Relaxed structures from a DFT study of Si on C's site near the interface of Al2O3 on 4H-SiC(0001)

They can include metastable forms and reference structures, such as a clean host or a free molecule. Learned potentials proposed many of the starting structures, and made any amorphous part.

A periodic cell (Al100C149H8O162Si151, charge -1, net moment 1 μB), relaxed in HSE06:
570
Lattice="10.6706 11.0892 0 -11.5242 11.0892 0 0.2194 0.2714 24.2736" pbc="T T T"
C -3.329 11.867 0.127
C 7.761 11.894 0.136
C -7.242 15.381 0.071
C -4.991 17.746 0.117
C -0.754 3.083 0.228
C -3.761 3.753 0.217
C -4.593 6.653 0.233
C 0.542 8.187 0.229
C -5.494 9.604 0.187
C -1.187 14.167 0.223
C -4.202 14.813 0.191
C 3.876 15.538 0.195
C 0.013 19.29 0.195
C 0.063 0.08 0.283
C -7.655 7.505 0.282
C -2.373 8.9 0.264
C 5.675 9.664 0.251
C -8.505 10.449 0.276
C 2.607 10.512 0.329
C -0.357 11.171 0.297
C -6.336 12.553 0.311
C 4.771 12.617 0.347
C -2.835 19.995 0.263
C 2.213 2.299 0.367
C 1.307 5.217 0.386
C -1.608 5.981 0.441
C 1.808 13.444 0.378
C 0.874 16.327 0.366
C -2.046 17.059 0.412
Si 3.946 9.087 0.704
Si -2.477 2.52 0.795
Si -6.341 6.192 0.782
Si -4.177 8.391 0.801
Si 6.903 8.414 0.787
Si -5.02 11.326 0.805
Si -2.907 13.598 0.784
Si -5.902 14.306 0.81
Si -3.786 16.533 0.848
Si 0.459 1.825 0.892
Si -3.345 5.451 0.914
C 3.664 7.154 0.903
Si -7.165 9.196 0.908
Si -10.224 9.886 0.883
Si 0.914 9.909 0.908
Si -2.076 10.675 0.873
Si 9.004 10.678 0.855
Si 6.077 11.356 0.852
Si 0.051 12.927 0.879
Si 5.201 14.365 0.858
Si 1.281 18.105 0.864
Si 2.647 4.025 0.982
Si 1.785 6.947 0.982
Si -1.129 7.694 1.003
Si -8.026 12.135 0.978
Si 3.084 12.174 1.008
Si 2.222 15.155 1.008
Si -1.605 18.783 0.984
Si -0.375 4.732 1.072
Si -0.806 15.826 1.054
Si 4.564 6.389 2.425
C -2.497 2.529 2.734
C -6.358 6.235 2.717
C -4.199 8.439 2.721
C 6.957 8.493 2.724
C -5.05 11.364 2.726
C -2.922 13.608 2.719
C -5.918 14.299 2.722
C -3.752 16.559 2.749
C 0.474 1.788 2.784
C 2.565 3.978 2.845
C -3.364 5.477 2.8
C -7.21 9.205 2.781
C 3.853 9.313 2.752
C -10.186 9.923 2.776
C 0.906 9.94 2.798
C -2.078 10.668 2.769
C 9.039 10.687 2.756
C 6.048 11.417 2.763
C -8.057 12.139 2.825
C 3.036 12.209 2.849
C 0.066 12.901 2.779
C 5.182 14.377 2.765
C 1.324 18.066 2.774
C -1.641 18.797 2.841
C -0.394 4.74 2.904
C 1.624 6.985 2.864
C -1.249 7.722 2.856
C 2.194 15.139 2.855
C -0.791 15.833 2.883
Si -5.436 16.007 3.312
Si -1.233 1.306 3.399
Si -2.109 4.234 3.442
Si -5.078 5.008 3.396
Si -2.953 7.213 3.413
Si -5.915 7.955 3.363
Si 5.216 8.217 3.431
Si -8.914 8.696 3.41
Si 2.197 8.715 3.428
Si -0.799 9.449 3.43
Si -3.779 10.156 3.383
Si 7.341 10.197 3.38
Si -6.753 10.909 3.41
Si 4.319 10.958 3.407
Si -9.775 11.643 3.416
Si 1.333 11.663 3.424
Si -1.651 12.395 3.39
Si -4.626 13.091 3.352
Si 6.466 13.134 3.381
Si -7.624 13.873 3.428
Si 3.487 13.911 3.446
Si -2.511 15.324 3.413
Si 2.619 16.865 3.418
Si -3.37 18.305 3.4
Si -1.228 20.534 3.415
Si 0.879 3.483 3.465
Si 2.814 5.708 3.538
Si -0.013 6.492 3.504
Si 0.492 14.606 3.459
Si -0.365 17.573 3.457
C -5.523 16.102 5.235
C -1.234 1.308 5.303
C 0.897 3.509 5.345
C -2.1 4.25 5.33
C -5.08 5.01 5.296
C -2.95 7.22 5.308
C -5.925 7.959 5.274
C 5.176 8 5.318
C -8.913 8.695 5.305
C 2.185 8.695 5.331
C -0.803 9.445 5.319
C -3.79 10.168 5.284
C 7.312 10.178 5.287
C -6.774 10.913 5.299
C 4.319 10.934 5.31
C -9.77 11.649 5.307
C 1.33 11.656 5.315
C -1.656 12.399 5.293
C -4.647 13.126 5.264
C 6.453 13.136 5.29
C -7.634 13.874 5.315
C 3.474 13.889 5.329
C 0.484 14.608 5.336
C -2.524 15.343 5.304
C 2.615 16.845 5.313
C -0.372 17.569 5.334
C -3.373 18.309 5.297
C -1.23 20.534 5.306
C 2.991 5.733 5.388
C 0.025 6.477 5.373
Si 0.472 1.784 5.942
Si -3.374 5.495 5.931
Si -6.35 6.242 5.927
Si 4.733 6.253 5.891
Si -1.248 7.723 5.947
Si -4.226 8.451 5.922
Si 6.882 8.463 5.934
Si -7.203 9.187 5.92
Si 3.888 9.213 5.945
Si 0.907 9.928 5.939
Si -2.088 10.674 5.92
Si 9.01 10.673 5.923
Si -5.068 11.402 5.909
Si 6.027 11.408 5.915
Si -8.06 12.142 5.921
Si 3.04 12.156 5.93
Si 0.051 12.882 5.936
Si -2.949 13.62 5.915
Si 8.148 13.619 5.936
Si -5.92 14.372 5.897
Si 5.184 14.374 5.928
Si 2.191 15.116 5.941
Si -0.81 15.84 5.936
Si -3.808 16.587 5.901
Si 1.333 18.063 5.944
Si -1.664 18.806 5.922
Si 0.477 21.012 5.93
Si 2.599 4.002 5.969
Si -0.391 4.745 5.96
Si 1.732 6.981 5.979
C 0.479 1.783 7.827
C 2.609 4.003 7.845
C -0.384 4.743 7.84
C -3.364 5.5 7.813
C 4.745 6.239 7.797
C -1.241 7.723 7.821
C -4.23 8.451 7.809
C 6.875 8.453 7.817
C -7.209 9.188 7.816
C 3.885 9.197 7.836
C 0.906 9.921 7.824
C -2.093 10.675 7.806
C 9.007 10.671 7.81
C -5.079 11.4 7.795
C 6.019 11.399 7.805
C -8.062 12.143 7.806
C 3.035 12.151 7.816
C 0.052 12.88 7.82
C -2.955 13.621 7.806
C 8.144 13.619 7.825
C -5.915 14.375 7.79
C 5.185 14.374 7.816
C 2.187 15.108 7.827
C -0.81 15.838 7.82
C -3.797 16.588 7.789
C 4.32 17.327 7.817
C 1.331 18.052 7.829
C -1.662 18.808 7.802
C 0.481 21.004 7.815
C 1.747 6.967 7.855
Si -0.816 3.009 8.444
Si 4.326 4.512 8.431
Si 6.454 6.724 8.444
Si -2.526 8.949 8.443
Si 8.578 8.944 8.441
Si -8.489 10.424 8.448
Si -0.377 11.148 8.435
Si -3.385 11.894 8.433
Si 7.712 11.889 8.444
Si -6.349 12.644 8.413
Si 4.749 12.643 8.427
Si 1.763 13.381 8.447
Si -1.244 14.105 8.427
Si -4.214 14.88 8.442
Si 3.9 15.599 8.444
Si -2.091 17.087 8.433
Si 0.044 19.278 8.448
Si -0.802 22.23 8.438
Si 1.324 5.234 8.472
Si -1.661 5.999 8.452
Si -4.641 6.725 8.456
Si 3.462 7.466 8.454
Si 0.466 8.197 8.464
Si -5.503 9.678 8.455
Si 5.595 9.679 8.465
Si 2.606 10.432 8.46
Si -9.335 13.369 8.456
Si 6.885 14.88 8.463
Si 0.899 16.327 8.459
Si 3.036 18.552 8.453
C -0.828 2.992 10.32
C -1.644 6.012 10.322
C -4.637 6.72 10.338
C 8.571 8.947 10.316
C -2.53 8.952 10.318
C -0.372 11.132 10.317
C -3.407 11.885 10.33
C 7.689 11.881 10.34
C -6.35 12.654 10.286
C 4.748 12.653 10.299
C -1.257 14.087 10.304
C -7.195 15.59 10.328
C 3.9 15.59 10.339
C -2.073 17.1 10.306
C -5.063 17.804 10.329
C 3.026 18.546 10.349
C 0.052 19.263 10.341
C -0.798 22.214 10.32
C 1.322 5.213 10.377
C 3.454 7.456 10.352
C 0.477 8.179 10.352
C -5.513 9.671 10.36
C 5.584 9.668 10.372
C -8.49 10.435 10.353
C 2.606 10.439 10.362
C -9.328 13.375 10.362
C 1.768 13.383 10.357
C -4.202 14.899 10.361
C 6.894 14.899 10.379
C 0.896 16.306 10.366
Si 0.472 1.768 10.904
Si 2.627 4.012 10.942
Si -0.418 4.731 10.947
Si 4.762 6.231 10.938
Si -7.22 9.179 10.949
Si -2.1 10.669 10.902
Si 8.996 10.663 10.904
Si 0.042 12.866 10.895
Si -2.968 13.605 10.889
Si 8.127 13.602 10.9
Si -5.901 14.367 10.909
Si 5.194 14.366 10.925
Si 2.196 15.104 10.945
Si -0.844 15.823 10.934
Si 4.334 17.324 10.942
Si -3.319 5.559 11.035
Si 1.749 6.933 10.964
Si -1.245 7.735 10.958
Si -4.227 8.437 10.996
Si 6.872 8.43 10.993
Si 3.874 9.179 10.957
Si 0.904 9.897 10.954
Si -5.121 11.4 10.969
Si 5.974 11.396 10.982
Si -8.035 12.163 10.953
Si 3.058 12.168 10.955
Si -3.745 16.644 11.023
Si 1.322 18.022 10.961
Si -1.671 18.82 10.952
Si 0.479 20.979 10.951
H 0.499 1.718 12.378
H 4.737 6.2 12.428
H 0.059 12.826 12.37
H 4.303 17.299 12.432
O -0.547 4.647 12.527
O -2.016 10.74 12.537
O 9.072 10.73 12.538
O -0.965 15.737 12.516
O 2.794 4.019 12.621
O 1.83 6.886 12.623
O -1.356 7.906 12.61
O -4.191 8.307 12.594
O 6.908 8.29 12.59
O -7.328 9.27 12.598
O 3.752 9.272 12.61
O 0.89 9.701 12.596
O -5.339 11.464 12.603
O 5.749 11.458 12.615
O -7.884 12.251 12.63
O 3.2 12.257 12.632
O -3.074 13.537 12.553
O 8.012 13.536 12.563
O -5.903 14.282 12.582
O 5.183 14.279 12.599
O 2.354 15.108 12.626
O -3.543 16.812 12.649
O 1.403 17.973 12.622
O -1.778 18.984 12.605
O 0.464 20.776 12.596
O -3.125 5.736 12.659
Al -2.994 7.43 13.546
Al -6.844 10.835 13.47
Al 4.241 10.849 13.486
Al -7.481 13.993 13.539
Al -3.421 18.504 13.545
Al 3.597 13.982 13.552
Al -1.739 4.046 13.664
Al 2.02 8.485 13.658
Al -0.939 9.433 13.676
Al -4.615 13.424 13.729
Al 6.472 13.425 13.742
Al -2.159 15.154 13.66
Al 1.582 19.564 13.668
Al -1.369 20.505 13.682
Al -1.953 12.118 13.757
Al 9.135 12.105 13.758
Al 2.56 5.398 13.933
Al 2.125 16.482 13.939
O -0.766 2.579 14.142
O -1.192 13.684 14.158
O -0.628 11.101 14.427
O 10.461 11.086 14.42
O -3.365 3.752 14.581
O -2.4 8.902 14.612
O -8.377 10.108 14.59
O 2.726 10.132 14.605
O -3.563 12.102 14.593
O 7.526 12.101 14.599
O -6.383 13.021 14.623
O 4.691 13 14.633
O -3.785 14.841 14.57
O -2.83 19.972 14.607
O 3.944 4.369 14.719
O 2.884 7.058 14.712
O 0.479 8.774 14.747
O 3.501 15.455 14.729
O 2.445 18.143 14.719
O 0.051 19.853 14.766
O 1.271 4.51 14.945
Al -10.019 10.995 14.866
Al 1.084 11.001 14.886
O -9.517 12.708 14.891
O 1.596 12.715 14.898
O -1.33 5.173 15.046
O 0.837 15.602 14.961
O -1.757 16.286 15.043
Al 0.708 2.76 15.068
O -5.948 10.457 15.127
Al 0.287 13.847 15.078
O -3.448 6.808 15.231
O 5.139 10.465 15.151
O -3.891 17.887 15.232
Al -3.127 5.123 15.708
Al -3.567 16.201 15.708
Al -4.411 11.169 15.771
Al 6.682 11.172 15.783
Al 0.14 5.448 15.961
Al -0.292 16.548 15.973
Al -7.276 9.589 16.052
Al 3.816 9.58 16.069
Al -2.936 8.372 16.218
Al -6.781 12.441 16.236
Al 4.299 12.409 16.249
Al -3.373 19.455 16.214
Al -7.08 15.445 16.407
Al 3.997 15.436 16.418
Al 2.829 7.128 16.471
Al 2.409 18.223 16.478
O 0.952 6.866 16.573
Al 0.366 8.592 16.558
O -10.524 10.628 16.618
O 0.6 10.617 16.634
O 0.539 17.956 16.604
Al -0.054 19.686 16.596
O -0.139 2.368 16.651
O -0.528 13.426 16.666
O -6.569 7.977 16.809
O 4.517 7.984 16.823
O 2.284 8.834 16.807
O -8.788 8.853 16.841
O -5.297 15.435 16.756
O 5.775 15.428 16.759
O -3.733 9.998 16.885
O 7.387 10.005 16.88
O -5.121 12.454 16.883
O 5.961 12.453 16.891
O -7.628 11.092 17.005
O -1.378 8.462 17.146
O 3.492 11.05 17.087
O -7.484 13.831 17.122
O 3.575 13.812 17.109
O -1.818 19.53 17.142
O 3.247 5.496 17.229
O -2.217 5.056 17.311
O -2.649 16.107 17.305
O 2.812 16.591 17.259
Al 0.233 0.906 17.549
O 0.347 4.68 17.613
Al -0.163 11.967 17.585
O -0.095 15.771 17.627
O -3.801 7.429 17.697
Al -4.665 14.013 17.701
Al 6.415 14.016 17.697
O -4.243 18.513 17.704
Al -1.063 3.557 17.759
Al -9.174 10.415 17.843
Al -1.478 14.611 17.757
Al 1.925 10.303 17.914
O -2.984 13.673 18.099
O 8.098 13.706 18.073
Al -5.464 7.759 18.189
Al 5.622 7.774 18.204
Al -2.907 17.52 18.34
Al 1.888 5.124 18.384
Al -2.457 6.461 18.359
O -9.68 12.147 18.357
O 1.442 12.051 18.442
Al 1.438 16.23 18.409
O -1.438 11.177 18.536
O 9.642 11.254 18.538
Al -8.252 13.164 18.569
Al 2.812 13.164 18.564
O 0.152 20.118 18.626
O 0.591 9.076 18.685
Al -3.985 10.289 18.671
Al 7.162 10.311 18.669
O -5.563 9.459 18.864
O 5.585 9.48 18.851
Al -1.21 9.081 18.987
Al -1.62 20.085 18.979
O 2.364 3.517 19.18
O -0.88 13.675 19.243
O 1.911 14.602 19.179
O -0.499 2.664 19.282
O 2.857 9.655 19.303
O -8.4 9.965 19.336
O -1.265 7.227 19.396
O -6.907 12.238 19.44
O 4.15 12.295 19.446
Al -2.348 12.501 19.42
Al 8.714 12.559 19.408
O -5.375 14.523 19.357
O 5.744 14.543 19.362
O -1.695 18.264 19.375
O -5.718 6.446 19.512
O 5.275 6.472 19.527
O 6.934 11.901 19.53
O 1.727 6.417 19.596
O -2.944 9.261 19.596
O 8.218 9.299 19.601
Al 4.34 10.498 19.574
O -4.152 11.872 19.55
Al -6.791 10.438 19.668
O -3.439 16.597 19.744
O 1.281 17.502 19.673
O -2.945 5.504 19.773
Al 1.365 19.487 19.836
Al 1.704 8.349 19.937
Al -5.101 16.202 19.925
Al -4.601 5.105 19.952
Al 0.996 2.864 20.136
Al 0.57 13.919 20.156
Al -5.58 13.083 20.438
Al 5.482 13.136 20.461
O -7.705 8.107 20.608
Al -1.614 6.309 20.915
O -0.945 9.642 20.911
Al -2.09 17.368 20.901
O -10.041 12.445 21.024
O -1.318 20.768 20.98
Al -6.641 6.885 21.059
O 1.13 12.48 21.074
O 0.724 4.231 21.2
Al 4.393 6.846 21.173
O 2.96 7.847 21.178
O -1.84 12.171 21.184
O 9.156 12.215 21.212
O 0.261 15.279 21.202
O 4.452 10.418 21.32
Al 1.615 5.877 21.407
Al -2.591 9.165 21.402
Al 8.471 9.223 21.419
O -6.578 10.298 21.431
Al 1.089 16.907 21.43
O 3.43 5.309 21.529
O 1.278 9.514 21.527
Al -0.24 11.227 21.488
Al 10.695 11.346 21.499
O 0.956 20.15 21.516
O 0.052 6.973 21.646
O -7.125 13.516 21.597
O 4.018 13.683 21.608
O 3.014 16.569 21.609
O -3.209 18.515 21.649
O -2.78 7.382 21.723
O 5.746 7.952 21.683
O -5.044 16.229 21.743
O -0.498 17.934 21.707
O -4.624 5.143 21.788
O -5.336 7.867 21.85
O -4.279 13.406 21.769
O 6.789 13.441 21.787
O -1.793 4.737 22.024
Al -8.059 9.297 22.046
O -3.813 10.344 21.982
O 7.183 10.358 21.966
O -2.262 15.787 21.991
Al 2.968 9.557 22.06
Al -8.594 12.457 22.132
Al 2.587 12.616 22.15
Al -3.193 12.011 22.377
Al 7.785 12.003 22.397
Al -4.637 17.933 22.445
Al -3.394 3.962 22.521
Al -5.334 9.587 22.495
Al 5.577 9.597 22.548
Al -3.854 15.045 22.491
Al -0.455 19.623 22.504
Al -4.183 6.777 22.578
Al 0.034 8.586 22.553
Al -7.613 15.011 22.559
Al 3.555 15.188 22.638
Al -0.197 4.246 22.75
Al -0.678 15.326 22.746
O -8.331 10.913 23.048
O -7.528 8.042 23.142
O -1.699 9.123 23.135
O 2.728 11.127 23.108
O -11.094 11.446 23.141
O -2.179 20.248 23.131
O 2.55 2.753 23.171
O 1.239 5.34 23.235
O -0.141 11.435 23.16
O 2.202 13.981 23.199
O 0.802 16.383 23.227
O 3.983 8.926 23.271
H -6.151 12.805 23.492
H 4.965 12.869 23.527
H -1.346 6.301 23.626
H -1.754 17.392 23.599
Si 4.943 6.368 24.166
